Simulation summary

Crystal; Case; Functional; Remark; Result
Ge33Sb20Se47 glass (at.%); -; r2SCAN+rVV10; "a learned potential made the glass; this method failed its lab check; its conductivities tend to be low"; AF thermal conductivity at 600 K 0.180 W/mK
Ag24Se76 glass (at.%); -; r2SCAN+rVV10; a learned potential made the glass; volumetric mass density 5.66 g/cm3
Fe48Co22Si5P25 glass (at.%); -; r2SCAN meta-GGA; "a learned potential made the glass; this method failed its lab check"; κL(300 K) 0.79 W/mK
amorphous ZrO2; N on O's site, mean over sites; HSE06 hybrid DFT; "this method failed its lab check; a learned potential made the glass"; "transition level ε(0/1+) measured from the VBM 2.67 eV; transition level ε(0/1+) measured down from the CBM 2.54 eV; transition level ε(1-/0) measured from the VBM 1.97 eV; transition level ε(1-/0) measured down from the CBM 3.24 eV; transition level ε(1-/1+) measured from the VBM 2.32 eV; transition level ε(1-/1+) measured down from the CBM 2.89 eV"
amorphous Ge79Bi21 oxide; -; r2SCAN+rVV10; a learned potential made the glass; "vibrational specific heat (harmonic, T = 500 K) 0.476 J/(g K); vibrational specific heat (harmonic, T = 600 K) 0.495 J/(g K)"
amorphous Si71P15Al14 oxide; -; r2SCAN+rVV10; "a learned potential made the glass; the cells have voids"; "minimum thermal conductivity at 300 K (Cahill-Pohl model) 1.1 W/mK; Cahill–Pohl κ_min(T → ∞) 1.2 W/mK; longitudinal sound velocity vl 5.93 km s⁻¹; transverse sound speed cT 3.50 km s⁻¹"
Si0.66Y0.34O0.6N0.82 glass; -; r2SCAN meta-GGA; a learned potential made the glass; static dielectric constant 12.195
amorphous Si48Y45Ti7 oxynitride with 15% N; -; r2SCAN meta-GGA; a learned potential made the glass; calculated energy gap including band tails 3.036 eV
O71.43Nb28.57 glass; Bi substituting for Nb, mean over sites; r2SCAN meta-GGA; "the same calculation in HSE06 failed its lab check; a learned potential made the glass"; "transition level ε(0/1+) measured from the VBM 0.91 eV; transition level ε(1-/0) measured from the VBM 1.81 eV; transition level ε(2-/1-) measured from the VBM 0.60 eV; transition level ε(3-/2-) measured from the VBM 3.23 eV; transition level ε(2-/0) measured from the VBM 1.20 eV; transition level ε(2-/1+) measured from the VBM 1.11 eV"
(SnO2)0.656(GeO2)0.269(In2O3)0.075 glass; -; r2SCAN+rVV10; "a learned potential made the glass; this method failed its lab check; its conductivities tend to be low"; "Allen–Feldman thermal conductivity κAF at 300 K 0.792 W/mK; thermal diffusivity α at 300 K 0.321 mm²/s"
(HfO2)0.71(Y2O3)0.232(Al2O3)0.058 glass; -; r2SCAN+rVV10; "a learned potential made the glass; this method failed its lab check; its conductivities tend to be low"; AF thermal conductivity at 600 K 0.981 W/mK
In2O3–SnO2 glass (35.1 mol% In2O3, 64.9 mol% SnO2); -; r2SCAN meta-GGA; a learned potential made the glass; static dielectric constant 15.782